With DFT-r2SCAN, we obtain for Li3Ag7Sn2 in Fmmm an adsorption energy of H2O by r2SCAN of -0.67 eV, an adsorption energy of NH3 by r2SCAN of -0.79 eV and an adsorption energy of H2O less that of NH3 by r2SCAN of 0.115 eV.